Calculated properties

We ran LAK on r2SCAN geometries on a Zn atom (bonded to 4 O; 3.72 Å from the defect) at an O vacancy (charge +2; the missing O was bonded to 1 In and 3 Zn; nearest metals Zn at 1.9 Å, In at 2.6 Å, Zn at 2.7 Å, Zn at 2.7 Å and Zn at 3.1 Å) in In-Zn-O in the amorphous phase (In:Zn at. ratio 1:3) (remark: such values missed their lab check; a learned potential made the glass; the sign means little, as η is near 1) and found that its ⁶⁷Zn quadrupolar coupling constant C_Q is -18.9 MHz.
When a Zn atom (bonded to 5 O at 1.92 to 2.17 Å) in amorphous oxide with a metal composition of In:Ga:Zn = 3:1:1 (defect-free, melt-quenched sample 1) is calculated with LAK on r2SCAN geometries (remark: such values missed their lab check; a learned potential made the glass), the ⁶⁷Zn quadrupolar coupling constant C_Q is 28.1 MHz.
We ran LAK on r2SCAN geometries on a Zn atom (bonded to 4 O; 3.71 Å from the defect) at interstitial H (charge -1; as H on metal; nearest metals Ga at 1.6 Å, Zn at 2.1 Å, In at 2.7 Å, Zn at 3.2 Å and Ga at 3.3 Å) in amorphous oxide with a metal composition of In:Ga:Zn = 1:3:6 (remark: such values missed their lab check; a learned potential made the glass; usually not the lowest form at this charge; includes a lasting rearrangement of the glass) and found that its ⁶⁷Zn quadrupolar coupling constant C_Q is -23.9 MHz.
We ran r2SCAN with semicore states on a Zn atom (bonded to 5 O at 1.91 to 2.47 Å) in non-crystalline InGaZnO$_{4}$ formed by cooling at 270 kelvin per picosecond (defect-free, melt-quenched sample 1) (remark: such values missed their lab check; a learned potential made the glass) and found that its ⁶⁷Zn quadrupolar coupling constant C_Q is 24.7 MHz.
When a Zn atom (bonded to 5 O at 2.00 to 2.17 Å) in amorphous oxide with a metal composition of In:Ga:Zn = 3:1:2 (defect-free, melt-quenched sample 3) is calculated with HSE06 on r2SCAN geometries (remark: such values missed their lab check; a learned potential made the glass; the sign means little, as η is near 1), the ⁶⁷Zn quadrupolar coupling constant C_Q is -17.1 MHz.
We ran HSE06 on r2SCAN geometries on a Zn atom (bonded to 3 O at 1.90 to 1.94 Å) in amorphous oxide with a metal composition of In:Ga:Zn = 2:1:1 (defect-free, melt-quenched sample 3) (remark: such values missed their lab check; a learned potential made the glass) and found that its ⁶⁷Zn quadrupolar coupling constant C_Q is 53.9 MHz.
When a Zn atom (bonded to 4 O at 1.92 to 2.15 Å) in amorphous oxide with a metal composition of In:Ga:Zn = 1:3:2 (defect-free, melt-quenched sample 1) is calculated with LAK on r2SCAN geometries (remark: such values missed their lab check; a learned potential made the glass), the ⁶⁷Zn quadrupolar coupling constant C_Q is 22.8 MHz.
We ran HSE06 on r2SCAN geometries on a Zn atom (bonded to 3 O; 3.95 Å from the defect) at an O vacancy (charge +2; the missing O was bonded to 2 Ga and 1 Zn; nearest metals Ga at 1.7 Å, Zn at 1.9 Å, Ga at 1.9 Å, Zn at 3.3 Å and In at 3.3 Å) in amorphous oxide with a metal composition of In:Ga:Zn = 1:1:2 (remark: such values missed their lab check; a learned potential made the glass; the structure isn't a minimum in HSE06; includes a lasting rearrangement of the glass) and found that its ⁶⁷Zn quadrupolar coupling constant C_Q is 47.5 MHz.
We ran r2SCAN on a Zn atom (bonded to 4 O; to 5 O without the defect; 2.28 Å from the defect) at an O vacancy holding two H (charge +2; as one H on metal and a hydroxyl; the missing O was bonded to 3 In and 1 Zn; nearest metals Zn at 1.9 Å, In at 2.2 Å, In at 2.2 Å, In at 2.7 Å and Zn at 3.3 Å) in amorphous In-Zn oxide (In:Zn = 1:1) (remark: such values missed their lab check; a learned potential made the glass; the structure isn't a minimum in HSE06) and found that its ⁶⁷Zn quadrupolar coupling constant C_Q is -18.1 MHz and its asymmetry parameter η of the electric field gradient tensor is 0.49.
When a Zn atom (bonded to 4 O; 2.56 Å from the defect) at interstitial H (charge +1; as a hydroxyl; nearest metals Zn at 2.4 Å, In at 2.5 Å, Ga at 2.5 Å, Ga at 2.5 Å and Zn at 2.6 Å) in amorphous oxide with a metal composition of In:Ga:Zn = 2:1:2 is calculated with HSE06 on r2SCAN geometries (remark: such values missed their lab check; a learned potential made the glass), the ⁶⁷Zn quadrupolar coupling constant C_Q is -21.4 MHz.
When a Zn atom (neighbours O at 1.96, 1.99 and 2.01 Å; H at 1.75 Å; nearest metal Zn at 3.23 Å; 1.75 Å from the defect) at an O vacancy holding one H (charge +1; as H on metal; the missing O was bonded to 1 In, 1 Ga and 2 Zn; nearest metals Zn at 1.9 Å, In at 2.0 Å, Ga at 2.9 Å, Zn at 3.5 Å and Zn at 3.6 Å) in amorphous oxide with a metal composition of In:Ga:Zn = 5:1:6 is calculated with LAK on r2SCAN geometries (remark: such values missed their lab check; a learned potential made the glass; includes a lasting rearrangement of the glass), the ⁶⁷Zn quadrupolar coupling constant C_Q is -20.6 MHz and the asymmetry parameter η of the electric field gradient tensor is 0.69.
When a Zn atom (bonded to 4 O at 1.91 to 2.07 Å) in amorphous oxide with a metal composition of In:Ga:Zn = 1:1:4 (defect-free, melt-quenched sample 3) is calculated with LAK on r2SCAN geometries (remark: such values missed their lab check; a learned potential made the glass), the ⁶⁷Zn quadrupolar coupling constant C_Q is -19.4 MHz.